InAlF4 (P4/mmm)
functional: LAK
calculated LAK band gap: 3.48 eV

InSn2I5 (I4/mcm)
functional: LAK
calculated LAK band gap: 1.62 eV